First-principles data

Task: estimate the rev-vdW-DF2 result for a sheet of MoReSe4.
Answer: density of states N(E) averaged over approximately EF ± 0.2 eV 0.441 states/eV per atom